HSE06 predicts that orthorhombic Ag2O3 (disilver trioxide) (Fdd2, No. 43) has a formation energy from the elements of 0.3 eV per atom. When it is measured, the formation enthalpy is 0.0703 eV/atom (298 K). HSE06 with spin-orbit coupling where it matters, over all directions predicts that orthorhombic barium metasilicate has an electron effective mass m* of 0.44 mₑ. r2SCAN+rVV10 gives Gd2TiO5 (Pnma) a bulk modulus B_0 of 146 GPa. r2SCAN predicts that orthorhombic La2Ni2Ge (lanthanum nickel germanide) (Immm, No. 71) has a crystal density of 7.70 g/cm^3, an energy above the convex hull of competing phases of 55 meV/atom, an atomisation energy per atom of 4.74 eV per atom and an electronic DOS g(E_F) of 0.35 per eV per atom. r2SCAN+rVV10 predicts that orthorhombic Sr-Cu compound Sr3Cu11 (Immm, No. 71) has an elongation of the equilibrium crystal shape of 1.04, a flatness of the Wulff construction of 1.106, a dominant facet family's share of the equilibrium crystal shape (ECS) area of 44 %, a Wulff-averaged surface energy of 1.13 J/m², a formation energy of a 5-nanometer particle of 0.162 eV per atom and a sphericity Ψ of the equilibrium particle shape of 0.95. r2SCAN predicts that hexagonal Ba3Fe2WO9 (barium iron tungsten oxide) (P6_3/mmc, No. 194) has a bulk modulus B_0 of 135 GPa. r2SCAN+rVV10 gives monoclinic GdTa3O9 (gadolinium tantalum oxide) (C2/c, No. 15) (remark: the magnetic order is undecided) a maximum on-site magnetic moment of 6.85 Bohr magnetons, a μ_0M of 0.31 T and an energetic preference for ferromagnetism over the lowest-lying alternative ordering of 0.0 meV per magnetic atom. r2SCAN predicts that the (101) surface plane of tetragonal AgVN2 (silver vanadium nitride) (I-42d, No. 122) has a surface energy per unit area of 1.6 J/m².